Calculated properties

hexagonal TiVC2 (11-20) (P6_3/mmc) (slab thickness = 7.4 Å) was studied in PBEsol, where its DOS near EF (about ±0.2 eV) equals 0.552 states/eV per atom, its spin polarisation in the vicinity of the Fermi level equals 40.30 % and its maximum atom-resolved spin moment equals 0.654 μB.
The (001) surface of Sr2Au (Pnnm) (6.7 Å film) was studied in HSE06, where its DOS near EF (about ±0.2 eV) equals 0.663 states/eV per atom.
Within vdW-DF-cx, tetragonal Sc2HfIr3 (110) (P4/mmm) (slab thickness = 6.6 Å) (remark: doubtful) is found to have a DOS near EF (about ±0.2 eV) of 0.664 states/eV per atom.
Within WC, tetragonal SrPd4In6 (001) (I-42m) (slab thickness = 10.0 Å) is found to have a DOS near EF (about ±0.2 eV) of 0.594 states/eV per atom.